First-principles data

r2SCAN molecular dynamics predicts that the recoil ejection of Ti from the surface of initially bare TiN(100), then modified (N replaced by O: 5.6 per nm²) (kick along the outward normal to the Ti atom, which has 3 Ti-N and 2 Ti-O bonds to the surface and lies 0.27 Å below the highest atom, 0.71 nm² cell at 0 K) (remark: not checked against measurements; the free atom's calculated spin isn't the real one's; from the kinematics of one elastic head-on hit from behind, so not a sputtering threshold) has a minimum He ion energy needed to transfer the threshold recoil energy of 26.8 eV, a minimum Ne ion energy needed to transfer the threshold recoil energy of 9.15 eV, a minimum Ar ion energy needed to transfer the threshold recoil energy of 7.70 eV, a minimum Kr ion energy needed to transfer the threshold recoil energy of 8.25 eV, a minimum Xe ion energy needed to transfer the threshold recoil energy of 9.75 eV and an incident e⁻ energy at the onset of ejection by direct momentum transfer of 146 keV.
r2SCAN molecular dynamics gives the recoil ejection of In from the surface of bare bixbyite In2O3(111) (kick 25° from the outward normal at a random open azimuth to the In atom, which has 5 In-O bonds to the surface and lies 0.87 Å below the highest atom, 1.78 nm² cell at 0 K) (remark: not checked against measurements; it probably comes clear as an ion, and the cost of making it neutral is counted; a weaker kick sends it skimming sideways, and might free it in the end; from the kinematics of one elastic head-on hit from behind, so not a sputtering threshold) a minimum He ion energy needed to transfer the threshold recoil energy of 130 eV, a minimum Ne ion energy needed to transfer the threshold recoil energy of 33.2 eV, a minimum Ar ion energy needed to transfer the threshold recoil energy of 22.0 eV, a minimum Kr ion energy needed to transfer the threshold recoil energy of 17.3 eV, a minimum Xe ion energy needed to transfer the threshold recoil energy of 16.9 eV and an incident e⁻ energy at the onset of ejection by direct momentum transfer of 568 keV.
r2SCAN molecular dynamics predicts that the recoil ejection of Ru from the surface of initially adsorbate-free Ru(0001) slab with O added at an areal density of 1.3 nm⁻² (Ru kicked along the outward surface normal, bonded to the surface by 9 Ru-Ru and 1 Ru-O bonds, 1.09 Å beneath the topmost atom, 0.76 nm² supercell, T = 0 K) (remark: this method missed its lab check on differences between elements' cohesive energies; it probably has to squeeze past another atom; from the kinematics of one elastic head-on hit from behind, so not a sputtering threshold) has a minimum He ion energy needed to transfer the threshold recoil energy of 61.5 eV, a minimum Ne ion energy needed to transfer the threshold recoil energy of 16.2 eV, a minimum Ar ion energy needed to transfer the threshold recoil energy of 11.1 eV, a minimum Kr ion energy needed to transfer the threshold recoil energy of 9.09 eV, a minimum Xe ion energy needed to transfer the threshold recoil energy of 9.16 eV and an incident e⁻ energy at the onset of ejection by direct momentum transfer of 317 keV.
r2SCAN molecular dynamics predicts that the recoil ejection of F from the surface of OH-bearing amorphous InGaZnO4 in reconstructed form, with HF added at 5.2 per nm² (PKA: F with 1 F–Zn bond to the surface, depth from topmost atom: 0.69 Å, direction: outward normal, cell: 1.16 nm², temperature: 0 K) (remark: not checked against measurements; the fragment may still share charge with the slab where its flight was stopped; a learned potential made the glass; from the kinematics of one elastic head-on hit from behind, so not a sputtering threshold) has a minimum He ion energy needed to transfer the threshold recoil energy of 10.9 eV, a minimum Ne ion energy needed to transfer the threshold recoil energy of 6.26 eV, a minimum Ar ion energy needed to transfer the threshold recoil energy of 7.16 eV, a minimum Kr ion energy needed to transfer the threshold recoil energy of 10.4 eV, a minimum Xe ion energy needed to transfer the threshold recoil energy of 14.2 eV and an incident e⁻ energy at the onset of ejection by direct momentum transfer of 51.5 keV.